Computed values

zinc telluride (P63mc, hexagonal) by r²SCAN -> crystallographic density Dx 5.607 g/cc, average nearest-neighbor distance 2.646 angstrom, unit cell dimension a 4.322 angstrom, c-axis lattice parameter 35.33 angstrom, average nearest-neighbor distance at the 4-coordinate Te site 2.648 angstrom [expt.: ZnTe (zincblende, F-43m): density 5.72 g/cm³ (300 K)]
WAg5 (R32, rhombohedral) by PBEsol (remark: doubtful: the cells may be in different spin or electronic states, so their differences needn't come from the stated change) -> c-axis resistivity scaling figure of merit (ρ0λ) 9.569 10⁻¹⁶ Ω m²
NbGa (Cmcm, orthorhombic), -1% biaxial strain in the (010) plane by HSE06 -> volume per atom 16.2 Å^3/atom
Zn3Al (I4/mmm, tetragonal) by PET-OMAD-S (machine-learned potential) (remark: without LO-TO splitting) -> highest phonon wavenumber at q = 0 (without LO–TO splitting) 246 cm^-1
Zr3RuZn2 (P4/mmm, tetragonal) by LDA -> mean density of states in a window of roughly ±0.2 eV centred on EF 0.480 states/eV per atom
elemental gallium (R-3m, rhombohedral) by r²SCAN -> mean density of states in a window of roughly ±0.4 eV centred on EF 0.227 states/eV per atom
tetragonal barium dioxide, -1.5% uniaxial strain along [110] by PBEsol -> lowest zone-center optical phonon frequency (negative if imaginary) 153.7 cm^-1
Sc2InN3 (Immm, orthorhombic), at 5 GPa by HSE06 -> calculated VBM–CBM gap 2.24 eV
ScNb2Ru3 (P4/mmm) by PBEsol -> modulus of rigidity (Hill average) 73.71 GPa, Young's modulus E in the Hill approximation 198.4 GPa, elastic modulus C11 302.4 GPa, elastic modulus C12 173.1 GPa, elastic modulus C13 168.0 GPa, elastic modulus C33 306.0 GPa
Sc4HfNbCo6 (I4/mmm, tetragonal) by vdW-DF2 -> net magnetization 0.27 μB/atom
ordered Mg0.4Cd0.2Zn0.4O (Imm2, orthorhombic) by r²SCAN -> volume per atom 12.6 Å^3/atom
Ca3SiF2 (Cmcm, orthorhombic) by r²SCAN (remark: doubtful) -> electron band mass 0.57 mₑ
Pb3SiGe4 (R3m, rhombohedral), on the lattice of Sn3SiGe4 by r²SCAN -> mean density of states in a window of roughly ±0.2 eV centred on EF 0.234 states/eV per atom
GaAl2BAs4 (P3m1) by PET-MAD-S 1.6 (machine-learned potential) (remark: without LO-TO splitting) -> highest phonon wavenumber at q = 0 (without LO–TO splitting) 618 cm^-1
IrPt4 (I4/m) by PBEsol -> elastic modulus C33 416.7 GPa, elastic modulus C44 117.8 GPa, νH 0.351, longitudinal sound velocity vl (polycrystalline) 4.506 km s⁻¹, S-wave velocity of the polycrystalline material 2.157 km s⁻¹, Debye temperature from elastic constants 293.9 K
CuAl (Amm2, orthorhombic) by PBEsol -> mean density of states in a window of roughly ±0.2 eV centred on EF 0.288 states/eV per atom